First-principles data

Formula; Symmetry; System; Method; Surface energy [J/m2]
(10-17)-oriented calcite-type scandium orthoborate surface; R-3c, no. 167; -; DFT-r2SCAN; 1.2
Cu2CdZn3Ga2S8; P1; (001) surface; DFT-r2SCAN; 0.5